DFT-LDA run on tetragonal (P42/nmc) ZrO2 with Mo on 6.25% of the cation sites and compensating vacancies on 3.12% of the cation sites, stress-free, one quasi-random Zr29Mo2O64 cell (remark: not checked against measurements) finished: theoretical band-gap energy (counting any defect levels) = 2.07 eV
r2SCAN+rVV10 run on the 180° domain wall on (10-10) in R3c LiNbO3, the X wall (remark: not checked against measurements) finished: theoretical band-gap energy (of a single domain, on the supercell's k-mesh) = 4.02 eV, theoretical band-gap energy (with the walls, on the supercell's k-mesh) = 3.19 eV, VBM shift relative to a single domain = 0.19 eV, conduction-band edge shift relative to a single domain = -0.63 eV
r2SCAN+rVV10 run on rutile (110) TiO2/ZrO2 SL, repeated bilayer of 1 and 1 cation planes, free of stress, monoclinic space group Pc (remark: not checked against measurements) finished: theoretical band-gap energy = 2.76 eV
r²SCAN run on wurtzite AlN with Mg on 12.5% of the cation sites and Zr on 12.5% of the cation sites, with the dopants filling whole columns along c, stress-free, Al36Mg6Zr6N48 cell (remark: the same calculation in HSE06 missed its lab check) finished: theoretical band-gap energy (counting any defect levels) = 3.67 eV